DFT results

harmonic transition-state theory on rev-vdW-DF2 gives the bond-breaking step N₂O* → N₂* + O* on oxygen-precovered rhodium (111), 9.9 O nm⁻² (A = 1.01 nm²) (remark: this method missed its lab check on clean surfaces' barriers; the barrier may be far too high, as the path may not begin at the reactant's lowest pose; the layer rearranges into a higher form than its reference, and a lower one may exist; the search may have missed a lower arrangement of the layer) a log10 of the forward rate constant in s⁻¹ (200 °C) of 0.1, a log10 of the forward rate constant in s⁻¹ (300 °C) of 1.9, a log10 of the forward rate constant in s⁻¹ (400 °C) of 3.2 and a log10 of the reaction probability per collision from the gas (300 °C, if the layer doesn't block it) of -10.6.

harmonic transition-state theory on RPBE//rev-vdW-DF2 gives the reaction Ir(C2H4)2(acac)* + H* → Ir(C2H4)2* + Hacac* on Ir(100) (Hacac: acetylacetone (enol), acac: acetylacetonate) (remark: the saddle is only one stage's, and another may be higher; DFT didn't follow the whole path; an earlier saddle may be higher) a log10 of the forward rate constant in s⁻¹ (200 °C, per site at unit coverages) of 2.8, a log10 of the forward rate constant in s⁻¹ (300 °C, per site at unit coverages) of 4.6 and a log10 of the forward rate constant in s⁻¹ (400 °C, per site at unit coverages) of 5.9.

harmonic transition-state theory on rev-vdW-DF2 gives the reaction Mo(CH2CHCH2)Cp(CO)2* + O* → Mo(cyclo[CCHCHCHCH])(CH2CHCH2)(CO)2* + OH* on Mo(321) precovered with 10.8 O per nm² (1.67 nm² cell) (remark: this method missed its lab check on clean surfaces' barriers; an adsorbed state may be short-lived; it may split as it lands; may be too fast, as any rise to the separated fragments isn't counted) a log10 of the forward rate constant in s⁻¹ (200 °C, per site at unit coverages) of -6.1, a log10 of the forward rate constant in s⁻¹ (300 °C, per site at unit coverages) of -2.8 and a log10 of the forward rate constant in s⁻¹ (400 °C, per site at unit coverages) of -0.5.

harmonic transition-state theory on RPBE//rev-vdW-DF2 predicts that the reaction Ru(PhEt)(chd)* + O* → Ru(cyclo[C(CH2CH2)CHCHCHCHCH])(chd)* + OH* on Ru(10-15) precovered with 5.9 O per nm² (1.69 nm² cell, PhEt: ethylbenzene, chd: 1,3-cyclohexadiene) (remark: a bond is so stretched that an adsorbate may be little more than its pieces; the layer rearranges into a higher form than its reference, and a lower one may exist; the barrier may be far too high, as the path may not begin at the reactant's lowest pose; the search may have missed a lower arrangement of the layer; may be too fast, as any rise to the separated fragments isn't counted) has a log10 of the forward rate constant in s⁻¹ (200 °C, per site at unit coverages) of -16.5, a log10 of the forward rate constant in s⁻¹ (300 °C, per site at unit coverages) of -11.4 and a log10 of the forward rate constant in s⁻¹ (400 °C, per site at unit coverages) of -7.9.

harmonic transition-state theory on optB88-vdW//rev-vdW-DF2 gives the reaction Ru(tmm)* → Ru* + tmm* on Al/Ru-terminated RuAl(110) (tmm: trimethylenemethane) (remark: the same calculation in rev-vdW-DF2 missed its lab check on barriers) a log10 of the forward rate constant in s⁻¹ (200 °C) of 4.1, a log10 of the forward rate constant in s⁻¹ (300 °C) of 5.7, a log10 of the forward rate constant in s⁻¹ (400 °C) of 6.8 and a log10 of the backward rate constant in s⁻¹ (300 °C, per site at unit coverages) of 8.9.

harmonic transition-state theory on RPBE//rev-vdW-DF2 predicts that the SiCl(CH₃)₃* fragmentation step giving SiCl(CH₃)₂* + CH₃* on an Cu(111) slab (remark: a lower path, on which other bonds change too, may exist; only an estimate, as no saddle converged; the reactant is unbound in this method, so this means little) has a log10 of the forward rate constant in s⁻¹ (200 °C) of -10.6, a log10 of the forward rate constant in s⁻¹ (300 °C) of -6.8 and a log10 of the forward rate constant in s⁻¹ (400 °C) of -4.1.

harmonic transition-state theory on r²SCAN+rVV10//rev-vdW-DF2 predicts that the reaction HfH(cyclo[CCHCHCHCH])(NH)* → HfH(cyclo[CCHCHCHCH])* + NH* on Hf/N-terminated HfN(100) (remark: the same calculation in rev-vdW-DF2 missed its lab check on barriers) has a log10 of the forward rate constant in s⁻¹ (200 °C) of -10.8, a log10 of the forward rate constant in s⁻¹ (300 °C) of -6.8, a log10 of the forward rate constant in s⁻¹ (400 °C) of -3.9 and a log10 of the backward rate constant in s⁻¹ (300 °C, per site at unit coverages) of 9.9.

harmonic transition-state theory on rev-vdW-DF2 gives the reaction cyclo[C(CH3)(SiCl)CHCHCHCH]* → cyclo[C(CH3)(Si)CHCHCHCH]* + Cl* on Si-terminated HfSi(210) (axes b < c < a) (remark: this method missed its lab check on barriers) a log10 of the forward rate constant in s⁻¹ (200 °C) of 10.2, a log10 of the forward rate constant in s⁻¹ (300 °C) of 10.7, a log10 of the forward rate constant in s⁻¹ (400 °C) of 11.0 and a log10 of the backward rate constant in s⁻¹ (300 °C, per site at unit coverages) of 10.8.

harmonic transition-state theory on RPBE//rev-vdW-DF2 predicts that bond scission in adsorbed SiBr₂CH₃ yielding SiBrCH₃* + Br* on the Si/Ti-terminated (131) plane of the C54 polymorph of TiSi₂ (Miller indices for a < b < c) has a log10 of the forward rate constant in s⁻¹ (200 °C) of 12.2, a log10 of the forward rate constant in s⁻¹ (300 °C) of 12.3, a log10 of the forward rate constant in s⁻¹ (400 °C) of 12.3 and a log10 of the backward rate constant in s⁻¹ (300 °C, per site at unit coverages) of 8.1.

harmonic transition-state theory on RPBE//rev-vdW-DF2 gives the reaction CH3C(CH3)NCH* → CH3C(CH2)NCH* + H* on Ni/Si-terminated NiSi(010) (axes b < a < c) a log10 of the forward rate constant in s⁻¹ (200 °C) of 7.1, a log10 of the forward rate constant in s⁻¹ (300 °C) of 8.2, a log10 of the forward rate constant in s⁻¹ (400 °C) of 9.0 and a log10 of the backward rate constant in s⁻¹ (300 °C, per site at unit coverages) of 5.9.

harmonic transition-state theory on optB88-vdW//rev-vdW-DF2 predicts that the reaction Ti(HN(CH3)2)(N(CH3)2)(NH2)(Cp)* → Ti(N(CH3)2)(NH2)(Cp)* + HN(CH3)2* on N/Ti-terminated TiN(100) (remark: the same calculation in rev-vdW-DF2 missed its lab check on barriers) has a log10 of the forward rate constant in s⁻¹ (200 °C) of 9.8, a log10 of the forward rate constant in s⁻¹ (300 °C) of 10.4, a log10 of the forward rate constant in s⁻¹ (400 °C) of 10.8 and a log10 of the backward rate constant in s⁻¹ (300 °C, per site at unit coverages) of -2.5.

harmonic transition-state theory on RPBE//rev-vdW-DF2 predicts that the reaction Mo(CH3C(CH2)(CH3)N)((CH3)3CN)(N(CH3)2)2* → Mo((CH3)3CN)(N(CH3)2)2* + CH3C(CH2)(CH3)N* on Si-terminated Mo5Si3(110) has a log10 of the forward rate constant in s⁻¹ (200 °C) of 13.0, a log10 of the forward rate constant in s⁻¹ (300 °C) of 13.1, a log10 of the forward rate constant in s⁻¹ (400 °C) of 13.1 and a log10 of the backward rate constant in s⁻¹ (300 °C, per site at unit coverages) of -0.9.

harmonic transition-state theory on r²SCAN+rVV10//rev-vdW-DF2 predicts that the dissociation of WO₂* into WO* and O* on the Si-terminated (112) surface of tetragonal WSi₂ precovered with 16.9 Si/nm² (A = 1.24 nm²) (remark: the same calculation in rev-vdW-DF2 missed its lab check on clean surfaces' barriers; the surface itself rearranges; an adsorbed state may be short-lived; the layer has a lower arrangement that the search missed) has a log10 of the forward rate constant in s⁻¹ (200 °C) of 12.3, a log10 of the forward rate constant in s⁻¹ (300 °C) of 12.4 and a log10 of the forward rate constant in s⁻¹ (400 °C) of 12.4.

harmonic transition-state theory on optB88-vdW//rev-vdW-DF2 predicts that the reaction Ni(tmeda)Cl* + Al(CH3)3Cl* → Ni(tmeda)(CH3)Cl* + Al(CH3)2Cl* on Al/Ni-terminated NiAl(110) (tmeda: tetramethylethylenediamine) (remark: the same calculation in rev-vdW-DF2 missed its lab check on barriers; a lower minimum lies just before the saddle; only an estimate, as no saddle converged; further bonds break past the saddle) has a log10 of the forward rate constant in s⁻¹ (200 °C, per site at unit coverages) of 2.7, a log10 of the forward rate constant in s⁻¹ (300 °C, per site at unit coverages) of 4.4 and a log10 of the forward rate constant in s⁻¹ (400 °C, per site at unit coverages) of 5.6.

harmonic transition-state theory on r²SCAN+rVV10//rev-vdW-DF2 gives the reaction SiH2SiH2* → 2 SiH2* on Sc/Si-terminated ScSi(010) (axes c < a < b) (remark: the same calculation in rev-vdW-DF2 missed its lab check on barriers) a log10 of the forward rate constant in s⁻¹ (200 °C) of 5.5, a log10 of the forward rate constant in s⁻¹ (300 °C) of 6.8, a log10 of the forward rate constant in s⁻¹ (400 °C) of 7.7 and a log10 of the backward rate constant in s⁻¹ (300 °C, per site at unit coverages) of 6.3.

harmonic transition-state theory on RPBE//rev-vdW-DF2 gives the reaction Al(C₂H₅)₃* → Al(C₂H₅)₂* + C₂H₅* on Al-terminated Al₃Ta(110) whose surface already holds 7.2 CH₃ per nm² (A = 1.4 nm²) (remark: it may split as it lands; the layer has a lower arrangement that the search missed; only an estimate, as no saddle converged; may be too fast, as any rise to the separated fragments isn't counted; the reactant is unbound in this method, so this means little) a log10 of the forward rate constant in s⁻¹ (200 °C) of -21.9, a log10 of the forward rate constant in s⁻¹ (300 °C) of -16.3 and a log10 of the forward rate constant in s⁻¹ (400 °C) of -12.3.